At the PBE level, Zn₅MgO₆ (P3m1) shows an a of 3.291 Å, a unit cell dimension c of 15.83 Å, a crystal density of 5.003 g cm⁻³, an average distance from each atom to its closest neighbor of 2.000 Å, a smallest first-neighbour distance of oxygen of 1.985 Å and a maximum first-shell O–neighbour separation r_max of 2.015 Å.
At the PBEsol level, hexagonal diamond Si (+4.5% biaxial strain in the (0001) plane) shows an a of 3.996 Å, a unit cell dimension c of 6.237 Å, a crystal density of 2.163 g cm⁻³, an average distance from each atom to its closest neighbor of 2.377 Å, a smallest first-neighbour distance of silicon of 2.377 Å and a maximum first-shell Si–neighbour separation r_max of 2.423 Å. As measured, unstrained Si (α) has a density of 2.33 g/cm³ (298 K). As measured, unstrained Si (δ, hP4, P63/mmc) has a = 3.8, c = 6.28 Å (metastable, decompressed from β-Si).